DFT results

* O1-nickel(IV) oxide (space group P-3m1): HSE06+D3(BJ) calculated widest gap near the Fermi level 2.471 eV, calculated gap between filled and empty levels 2.471 eV
* orthorhombic magnesium tetraboride (space group Pnma), Co$_{\mathrm{B}}$ (4-fold site), 1 in 32: GW (G0W0 from r2SCAN) calculated widest gap near the Fermi level 0.728 eV, calculated gap between filled and empty levels 0.728 eV
* AlSiCN (space group P3m1), Sn substituting for Si, 1 in 18: r2SCAN meta-GGA calculated widest gap near the Fermi level 3.712 eV, calculated gap between filled and empty levels 3.712 eV
* rock-salt lead monoselenide (space group Fm-3m), Y$_{\mathrm{Pb}}$, 1 in 16: DFT (PBEsol) calculated widest gap near the Fermi level 0.325 eV, calculated gap between filled and empty levels 0.000 eV [experiment: undoped PbSe (Fm-3m): band gap = 0.28 eV (300 K)]
* orthorhombic InGa$_2$AlP$_4$ (space group Amm2): HSEsol calculated widest gap near the Fermi level 2.027 eV, calculated gap between filled and empty levels 2.027 eV
* trigonal Ga$_2$AlBP$_4$ (space group P3m1), S$_{\mathrm{P}}$ (next to 1 Al and 3 Ga), 1 in 16: DFT-LDA calculated widest gap near the Fermi level 0.735 eV, calculated gap between filled and empty levels 0.000 eV
* monoclinic Cd$_7$S$_2$Se$_3$Te$_2$ (space group Cm): r2SCAN meta-GGA calculated widest gap near the Fermi level 0.382 eV, calculated gap between filled and empty levels 0.382 eV
* trigonal LiRaFeF$_6$ (space group P312): DSH calculated widest gap near the Fermi level 10.97 eV, calculated gap between filled and empty levels 10.97 eV, largest spin moment on one atom 4.473 μB